zero-bias junction of FE Hf₀.₅Zr₀.₅O₂(001) (Pca2_1) with Ti-terminated TiN(111) on both sides, 8 cation planes thick, ordered alloy, rock-salt TiN strained to fit the film, abrupt single-domain model, polarization counted from cubic fluorite, with Pt in place of the metal of the electrode's first plane at its top interface, polarized toward the top interface, planes counted from the interface that the polarization points away from / r²SCAN+rVV10 (remark: not checked against measurements; an electrode reconstructed) / plane-resolved DOS at E = EF in cation plane no. 7: 0.00092 per eV per cation / plane-resolved DOS at E = EF in cation plane no. 8: 0.018 per eV per cation